SevenNet-0 (machine-learned potential) run on ordered Ga₀.₅Al₀.₅Bi (P4̄m2), [100], [001] shear strain component = +3% (remark: without LO-TO splitting) finished: ω_max(Γ) = 256 cm⁻¹
LDA run on CdCl2-type NiCl₂ (remark: without LO-TO splitting) finished: ω_max(Γ) = 280 cm⁻¹
Stillinger-Weber (force field) run on Hg5S2Se2Te (R3m) (remark: without LO-TO splitting) finished: ω_max(Γ) = 334 cm⁻¹
PBEsol run on W₂C (Pbcn), -1.6% strain applied along the [001] axis (remark: without LO-TO splitting) finished: ω_max(Γ) = 769 cm⁻¹
PBEsol run on ordered Sn₀.₁Si₀.₉ (I4̄m2), -0.5% strain applied along the [001] axis (remark: without LO-TO splitting) finished: ω_max(Γ) = 492 cm⁻¹
SevenNet-l3i5 (machine-learned potential) run on CaSc₂HfO₆ (R32) (remark: without LO-TO splitting) finished: ω_max(Γ) = 687 cm⁻¹
PET-OMat-S+D3(BJ) (machine-learned potential) run on Hg₂NBr (R3m), at 2 gigapascals (remark: without LO-TO splitting) finished: ω_max(Γ) = 452 cm⁻¹
PET-OMat-S (machine-learned potential) run on Ca₄Ga₂Mn₂O₁₁ (P4/mmm) (remark: not the ground state; without LO-TO splitting) finished: ω_max(Γ) = 876 cm⁻¹
PET-OMAD-S (machine-learned potential) run on In₃Ga₂AlP₆ (Cm) (remark: without LO-TO splitting) finished: ω_max(Γ) = 417 cm⁻¹
SevenNet-0 (machine-learned potential) run on CdHgZnS3 (P3m1), -3.6% biaxial strain in the (0001) plane, other dimensions held (remark: without LO-TO splitting) finished: ω_max(Γ) = 325 cm⁻¹
MACE-MPA-0 (machine-learned potential) run on HfNbO₄ (R3̄m) (remark: without LO-TO splitting) finished: ω_max(Γ) = 532 cm⁻¹
PBEsol run on LiZrPt₂ (Fm3̄m), at 2 gigapascals (remark: without LO-TO splitting) finished: ω_max(Γ) = 385 cm⁻¹
rSCAN run on CdSe, isolated sheet (remark: without LO-TO splitting) finished: ω_max(Γ) = 213 cm⁻¹
PBE run on AuSbSeTe (P3m1) (remark: without LO-TO splitting) finished: ω_max(Γ) = 134 cm⁻¹
PET-OMat-S (machine-learned potential) run on Mn3RhN (Pm-3m), at 12 GPa (remark: without LO-TO splitting) finished: ω_max(Γ) = 649 cm⁻¹
PBE run on rutile (TiO₂), +1.5% (001) biaxial strain, out-of-plane dimension fixed (remark: without LO-TO splitting) finished: ω_max(Γ) = 735 cm⁻¹ [experiment: unstrained TiO2 (rutile, P42/mnm): highest zone-centre phonon = 826 cm⁻¹ (single crystal, B2g mode)]
PBEsol run on NaHF₂ (R3̄m) (remark: without LO-TO splitting) finished: ω_max(Γ) = 1709 cm⁻¹ [experiment: highest zone-centre phonon = 1500 cm⁻¹ (A2u, HF2 asymmetric stretch, broad band, vibrational and neutron spectroscopy)]
r2SCAN run on PbSi5C6 (P31m) (remark: without LO-TO splitting) finished: ω_max(Γ) = 895 cm⁻¹
SevenNet-l3i5 (machine-learned potential) run on CdSnO₃ (C2/m) (remark: without LO-TO splitting) finished: ω_max(Γ) = 618 cm⁻¹
SevenNet-l3i5 (machine-learned potential) run on ordered Cd₀.₅Mg₀.₅S₀.₇₅Se₀.₂₅ (Cm) (remark: without LO-TO splitting) finished: ω_max(Γ) = 307 cm⁻¹
SevenNet-l3i5 (machine-learned potential) run on In₃AlGaN₂P₃ (Cm) (remark: without LO-TO splitting) finished: ω_max(Γ) = 559 cm⁻¹
r2SCAN+D3(BJ)-ATM run on GaAl3As4 (Amm2), -3% uniaxial strain along [100] (remark: without LO-TO splitting) finished: ω_max(Γ) = 401 cm⁻¹
LDA run on AlBNAs (P6̄m2) (remark: without LO-TO splitting) finished: ω_max(Γ) = 964 cm⁻¹
SevenNet-l3i5 (machine-learned potential) run on Pb₂ZrRuO₆ (I4mm) (remark: without LO-TO splitting) finished: ω_max(Γ) = 822 cm⁻¹